DFT results

Calculations on Si in an interstitial position (Si(i)) in h-boron nitride [P63/mmc, no. 194] with DFT-HSE06 (remark: a lower state may be missing; this method missed its lab check on levels) yield a zero phonon line (electron capture at charge +1) of 2.84 eV, a relaxation energy (electron capture at charge +1) of 1.46 eV, a mean phonon energy (electron capture at charge +1) of 60 meV, a classical barrier to nonradiative capture (electron capture at charge +1) of 0.33 eV, an emission peak if radiative (electron capture at charge +1) of 1.38 eV and an emission width at 300 K (electron capture at charge +1) of 0.77 eV.
Calculations on Ge on Se's site in gamma-InSe [R3m] (on the 3a site with 3 In neighbours at a mean 2.65 Å) with DFT-HSE06 yield a zero phonon line (hole capture at charge -1) of 0.65 eV, a relaxation energy (hole capture at charge -1) of 0.24 eV, a mean phonon energy (hole capture at charge -1) of 12 meV, a lower bound on the Huang Rhys factor (hole capture at charge -1) of 19.8, a classical barrier to nonradiative capture (hole capture at charge -1) of 0.18 eV and an emission peak if radiative (hole capture at charge -1) of 0.41 eV.